Calculated properties

formula  space group  case  theory  remark  result
tetragonal PbSe2  I4/mcm  biaxial ε∥ = +0.75%, (001) plane  PET-MAD-S 1.6 (machine-learned potential)  -  energy relative to the unstrained cell 0.793 meV/atom; mean in-plane stress, positive in tension 0.620 GPa
monoclinic InCd2CuSe4  Cm  biaxial ε∥ = +2%, (010) plane  r2SCAN+rVV10  -  energy relative to the unstrained cell 5.537 meV/atom; mean in-plane stress, positive in tension 1.700 GPa
tetragonal Ti4C  I4_1/amd  -  LDA  -  density of states within about 0.2 eV of the Fermi level 1.203 states/eV per atom
monoclinic Bi2SrO4  C2/m  under uniaxial strain of +2% in the [001] direction  r2SCAN+D3(BJ)  -  volume 18.2 Å³ per atom
orthorhombic GaKCsCl5  Imm2  -  PET-OMat-S (machine-learned potential)  -  energy of formation -1.75 eV per atom
Cd2Hg3Te5  R3m  -1% biaxial strain in the (0001) plane  PBEsol  -  volume 34.0 Å³ per atom
Ca2BiBr  R-3m  +2% uniaxial strain along [0001]  LDA  -  energy relative to the unstrained cell 1.156 meV/atom; uniaxial stress, positive in tension 0.619 GPa
LuSc3N4  P-43m  -  PET-MAD-S 1.6+D3(BJ) (machine-learned potential)  -  energy of formation -1.89 eV per atom
Li4OBr2  I4/mmm  -  DD-r2SCANH  -  calculated smallest direct gap 7.859 eV
trigonal ordered Ga2.5Al0.5NSb2  P3m1  -  LDA  -  density of states within about 0.4 eV of the Fermi level 0.156 states/eV per atom
Ti2MoGa2  C2/m  -  PET-MAD-S 1.6 (machine-learned potential)  without LO-TO splitting  top optical phonon 279 cm⁻¹
orthorhombic ordered NbAs0.125P0.875  Cmm2  -  r2SCAN+SOC  -  density of states within about 0.4 eV of the Fermi level 0.227 states/eV per atom
monoclinic SO2  P2_1  under 3 GPa pressure  HSE06+D3  -  lowest optical phonon at the zone centre (negative if imaginary) 69.77 cm⁻¹
orthorhombic ordered Ba0.5Sr0.5O2  Pmmm  1/1 superlattice  PBEsol  doubtful  hole mass (harmonic mean over directions) 0.942 m_e
monoclinic ordered ZrS0.5SeTe0.5  Cm  under uniaxial strain of -1.5% in the [010] direction  HSE06+D3(BJ)  -  density of states within about 0.2 eV of the Fermi level 0.062 states/eV per atom; energy relative to the unstrained cell 1.936 meV/atom; uniaxial stress, positive in tension -1.627 GPa
rocksalt SrO  -  biaxial ε∥ = +1.2%, (110) plane  r²SCAN  -  energy relative to the unstrained cell 2.742 meV/atom; mean in-plane stress, positive in tension 2.236 GPa